First-principles data

formula; space group; case; method; remark; result
Nb5S4 (101) surface; I4/m, No. 87; 6.2 Å film; AM05; -; electron work function 3.40 eV
Li3TaNb2Co3Al3; Imm2, No. 44; -; r2SCAN; doubtful; m_h* (harmonic average over directions) 0.402 m₀
Ti3TaGa2C2; P3m1, No. 156; substitutional silicon impurity at the carbon site (SiC) (next to 6 Ti), 1 in 8; vdW-DF3-opt2; doubtful: it includes the strain energy of another functional's geometry; ΔE_sub 3.55 eV
MgHgS2; Pna21; (100) surface, 14.2 Å film; TASK; -; E_vac − E_CBM 3.56 eV
hcp Ag; P63/mmc; Pd substituting for Ag, 1 in 36; OFR2; -; N(E) within ~0.4 eV of E_F 0.298 states/eV per atom
PbGeO4; Pnc2, No. 30; -; r2SCAN; -; Debye temperature from elastic constants 297.8 K
Sn3PtS6Se2; P3m1, No. 156; substitutional phosphorus impurity at the selenium site (PSe) (next to 3 Pt), 1 in 6; LDA; doubtful: the moment doesn't fit the electron count, so bands are partly filled on this k-mesh; "net spin magnetization integrated over the cell 0.827 μB; maximum atom-resolved spin moment 0.255 μB"
Nb2Ti3C5; C2/m, No. 12; neutral hydrogen at an interstitial site (H_i), 30-atom cell; PBEsol; -; N(E) within ~0.4 eV of E_F 0.292 states/eV per atom